Q: What does r2SCAN+D3(BJ)-ATM give for Mo substituting for Si in monoclinic Cu2SiS3 [Cc] (1 in 6)?
A: The substitution energy is 0.80 eV.

Task: estimate the SevenNet-0 (machine-learned potential) result for an iron-on-cobalt substitution (12-fold site) in γ′-tetracobalt nitride (1 in every 32 substituted).
Answer: substitution energy -0.54 eV

Q: What does MACE-MPA-0 (machine-learned potential) give for a boron-on-tin substitution in calcium orthostannate [Pbam, no. 55] (1 in every 4 substituted)?
A: The substitution energy is 0.61 eV.

Q: What does PET-OMat-S (machine-learned potential) give for a zirconium-on-strontium substitution in Sr2HfAlO6 [Fm-3m, no. 225] (1 in every 8 substituted)?
A: The substitution energy is -3.58 eV.

Q: What does DFT (r2SCAN) give for a niobium-on-tantalum substitution in Ta2Pt [I4/mcm, no. 140] (1 in every 16 substituted)?
A: The substitution energy is 0.02 eV.

Task: estimate the hybrid DFT (HSE06) result for a gold-on-iridium substitution (next to 1 Cr and 11 Ir) in CrIr8 [I4/mmm, no. 139] (1 in every 24 substituted) (remark: doubtful: it includes the strain energy of another functional's geometry).
Answer: substitution energy 1.21 eV

Task: estimate the rev-vdW-DF2 result for a hafnium-on-tantalum substitution in Ta2PdSe6 [C2/m, no. 12] (1 in every 6 substituted).
Answer: substitution energy -0.97 eV

Q: What does hybrid DFT (HSE06) give for a copper-on-nickel substitution (site 2 of 4) in RhCo5Ni4 [P1, no. 1] (1 in every 12 substituted) (remark: doubtful: the cell isn't fully relaxed)?
A: The substitution energy is 0.36 eV.

Task: estimate the SevenNet-l3i5+D3(BJ) (machine-learned potential) result for Pt substituting for Ir in Ir2S3 [Pbcn] (1 in 16).
Answer: substitution energy 0.33 eV

Task: estimate the MACE-MPA-0 (machine-learned potential) result for a tellurium-on-arsenic substitution in Cd2Ge2P3As [C2, no. 5] (1 in every 4 substituted).
Answer: substitution energy 0.22 eV

Q: What does r2SCAN+D3(BJ)-ATM give for a hydrogen-on-oxygen substitution (next to 2 Zr) in Ruddlesden-Popper Ba2ZrO4 [I4/mmm, no. 139] (1 in every 20 substituted)?
A: The substitution energy is 6.02 eV.

Q: What does DFT (r2SCAN) give for P substituting for S (site 3 of 3) in MgLa3AlS7 [P63] (1 in 14)?
A: The substitution energy is 3.09 eV.

Task: estimate the OFR2 result for a bismuth-on-tin substitution in Au5Sn [R32, no. 155] (1 in every 4 substituted) (remark: doubtful: it includes the strain energy of another functional's geometry).
Answer: substitution energy 0.57 eV

Task: estimate the vdW-DF3-opt2 result for a germanium-on-silicon substitution (site 6 of 8) in Mo2Co2Ni3Si8 [R3m, no. 160] (1 in every 24 substituted) (remark: doubtful: it includes the strain energy of another functional's geometry).
Answer: substitution energy 0.27 eV

Task: estimate the PET-OMAD-S (machine-learned potential) result for Ga substituting for Zn in Pd9CuZn2 [P4/mmm] (1 in 8).
Answer: substitution energy -0.64 eV

Task: estimate the r2SCAN+rVV10 result for a hafnium-on-tantalum substitution in TiTaW [P3m1, no. 156] (1 in every 9 substituted) (remark: doubtful: it includes the strain energy of another functional's geometry).
Answer: substitution energy 0.50 eV

Task: estimate the DFT (r2SCAN) result for Ba substituting for Sr in SrLaPd2As2 [P-3m1] (1 in 4).
Answer: substitution energy 0.09 eV

Task: estimate the DFT (r2SCAN) result for a lutetium-on-scandium substitution in Sc3Ir2Ga3 [P31m, no. 157] (1 in every 9 substituted).
Answer: substitution energy 0.14 eV

Task: estimate the PET-MAD-S 1.6 (machine-learned potential) result for a molybdenum-on-tungsten substitution in Sc2WRh9 [P4/mmm, no. 123] (1 in every 4 substituted).
Answer: substitution energy 0.14 eV

Q: What does DFT (PBEsol) give for In substituting for Ga in Sr3Ga2P4 [C2/c] (1 in 8)?
A: The substitution energy is 0.42 eV.

Task: estimate the DFT (PBEsol) result for Cr substituting for Ga (site 2 of 2) in beta-Ga2Se3 [Cc] (1 in 12).
Answer: substitution energy 1.57 eV

Q: What does PET-OMat-S (machine-learned potential) give for a bismuth-on-lead substitution (site 3 of 3) in Pb3TiSn2O9 [P3m1, no. 156] (1 in every 6 substituted)?
A: The substitution energy is 0.80 eV.

Task: estimate the vdW-DF2 result for a tungsten-on-niobium substitution in Sr3Nb4O12 [Im-3, no. 204] (1 in every 8 substituted).
Answer: substitution energy 2.33 eV

Task: estimate the DFT (PBEsol) result for a gold-on-silver substitution in AgHg2BSe4 [I-4, no. 82] (1 in every 4 substituted).
Answer: substitution energy 0.45 eV

Task: estimate the AM05 result for a fluorine-on-oxygen substitution (4-fold site) in Cu2ZnSiO4 [C2/m, no. 12] (1 in every 16 substituted) (remark: doubtful: it includes the strain energy of another functional's geometry).
Answer: substitution energy 0.95 eV

Task: estimate the mBEEF result for a nickel-on-iron substitution (next to 3 Fe and 5 Si) in Fe11Si5 [Pm-3m, no. 221] (1 in every 22 substituted) (remark: doubtful: it includes the strain energy of another functional's geometry).
Answer: substitution energy -0.57 eV

Task: estimate the DFT-LDA result for a silicon-on-indium substitution (site 1 of 2) in CdIn2SnO6 [R3, no. 146] (1 in every 6 substituted) (remark: doubtful: it includes the strain energy of another functional's geometry).
Answer: substitution energy -1.61 eV

Task: estimate the AM05 result for an antimony-on-selenium substitution in Ba5Bi2OSe [P4/mmm, no. 123] (1 in every 4 substituted) (remark: doubtful: it includes the strain energy of another functional's geometry).
Answer: substitution energy 2.13 eV

Task: estimate the PET-OMat-S (machine-learned potential) result for Cu substituting for Ni in NiIn2Te4 [I-4] (1 in 5).
Answer: substitution energy -0.27 eV

Task: estimate the PET-MAD-S 1.6+D3(BJ) (machine-learned potential) result for a lead-on-gallium substitution (site 3 of 5) in ordered GaP0.8Sb0.2 [Cm, no. 8] (1 in every 15 substituted).
Answer: substitution energy 1.82 eV

Task: estimate the DFT (r2SCAN) result for Se substituting for As in B3As2Sb [I-4m2] (1 in 10) (remark: doubtful).
Answer: substitution energy 1.92 eV

Q: What does PET-OMat-S (machine-learned potential) give for an antimony-on-sulfur substitution (site 3 of 3) in a sheet of ordered PtS1.5Se0.5 (1 in every 18 substituted)?
A: The substitution energy is 0.59 eV.